{"formula": "hydroxylated monoclinic HfO2(001), with 7.6 bridging OH per nm²", "case": "Mo atom (bonded to 2 O and 2 Cl, and to O of the surface) of intact adsorbed MoO2Cl2, coverage 0.95 per nm²", "xc": "r2SCAN ΔSCF on r2SCAN+rVV10 geometries", "remark": "not checked against measurements; less sure for a transition metal in a compound", "Mo 3d5/2 initial-state CLS (vs. Mo bonded to 2 O and 2 Cl in gas-phase MoO2Cl2) [eV]": 0.04}
{"formula": "Ge(110) with top-site H termination (one H per top Ge atom) and 4.4 Br per nm² substituted for H", "case": "removal of one surface atom as GeBr(g), 1.36 nm² surface cell", "xc": "rev-vdW-DF2//r2SCAN+rVV10", "remark": "not checked against measurements; an upper bound", "removal energy at the easiest site found, with any ligands taken from the surface [eV]": 3.61}
{"formula": "isolated Pd adatom on siloxane-terminated α-quartz SiO2(0001)", "xc": "rev-vdW-DF2", "remark": "the same calculation in r2SCAN+rVV10 missed its lab check on metal adatoms", "energy of adsorption from the free atom (negative for stable adsorption) [eV]": -0.418}
{"formula": "ordered Ga0.5Al0.5Sb", "sg": "No. 115", "case": "interstitial Ni (Ni(i)), alloy with ordered site occupancies", "xc": "DD-RSH-CAM", "shortest Ni–Al bond length, q = +1 [Å]": 2.60, "shortest Ni–Ga bond length, q = 0 [Å]": 2.56}
{"formula": "reaction HfCpCl2* → HfCpCl* + Cl* on Si-terminated HfSi(210) (axes b < c < a)", "xc": "r2SCAN+rVV10//rev-vdW-DF2", "remark": "the same calculation in rev-vdW-DF2 missed its lab check", "forward barrier Ea,fwd, referenced to the adsorbed reactant [eV]": 0.71}
{"formula": "B-site-doped BAs (F-43m) with 5.7×10²⁰ Be atoms per cm³ (1.56% of that sublattice)", "case": "periodic dopants in charge state q = 0, undoped lattice parameters from r2SCAN, w/o SOC", "xc": "r2SCAN", "remark": "not checked against measurements", "valence band maximum minus Fermi energy for the pristine crystal with an equal number of holes in the rigid-band picture [eV]": 0.252, "rigid-band density of states at the Fermi level of the undoped host at the same hole concentration [per eV per cm³]": 3.5e+21}
{"formula": "Mn on Pt's site in free-standing monolayer 1T-PtSe2", "xc": "r2SCAN+rVV10", "remark": "not checked against measurements", "formation energy when neutral (from α-Mn and fcc Pt) [eV]": -0.69}
{"formula": "the aqueous conversion of [Mg(C2H3O2)(OH)(H2O)4] (octahedral, singlet, ligand bound by 1 carboxyl O) to [Mg(C2H3O2)(OH)(H2O)3] (octahedral, singlet, ligand bound by 2 carboxyl O)", "case": "balanced by liquid water; ligand, in any protonation state: acetate", "xc": "ωB97M-V/SMD//B3LYP-D4 with 12 explicit outer waters and a learned potential's vibrations", "remark": "not checked against measurements; unsure by about 10 kJ/mol", "change in standard Gibbs free energy at 25 °C [kJ/mol]": 8.0}
{"formula": "Ru at the Σ3 (111)[1-10] symmetric tilt grain boundary (coherent twin) in fcc Ir", "case": "substituting for Ir, 3.12 solute atoms per nm²", "xc": "r2SCAN", "remark": "the solute's site lies off the boundary plane", "min. Ru-Ir interatomic distance, d_min [Å]": 2.71, "Bader charge on the ruthenium solute [e]": 0.35, "segregation-induced normal expansion of the grain boundary, relative to the undecorated boundary [Å]": -0.02}
{"formula": "HfZrO4", "sg": "Pc", "case": "F on O's site next to Sr on Hf's site, polar orthorhombic phase, Hf and Zr in alternate (001) planes, charge 0, spin 1/2, on the O site with 2 Hf and 1 Zr at a mean 2.11 Å, about C1 symmetry, nucleus: Hf with 7 O at 2.01 to 2.25 Å, 2.19 Å from the atom with the most spin", "xc": "r2SCAN on HSE06 geometries", "remark": "this charge is never the stable one; the defect's images may have set the spin's place; the isotropic part lacks core polarization", "¹⁷⁷Hf Fermi contact hyperfine interaction [MHz]": -22.7, "¹⁷⁷Hf anisotropic hyperfine parameter b (A∥ = a + 2b) [MHz]": -0.67}
{"formula": "Cu", "sg": "Fm-3m", "case": "solute Pt on the (111) surface, unreconstructed, with the A step (close-packed, with a square microfacet), on the vicinal (557) surface with terraces 12.4 Å wide, one Pt per 7.6 Å of step, with Pt in place of a step-edge Cu atom", "xc": "PBEsol", "remark": "converged only to about 0.04 eV", "work function change relative to the clean surface [eV]": 0.16}
{"formula": "surface step Al(C2H5)2* → Al(C2H5)* + C2H5* on aluminum/copper-terminated η2-CuAl(001), cell axes b < c < a", "xc": "optB88-vdW//rev-vdW-DF2", "remark": "the same calculation in rev-vdW-DF2 missed its lab check", "forward barrier Ea,fwd, referenced to the adsorbed reactant [eV]": 0.26}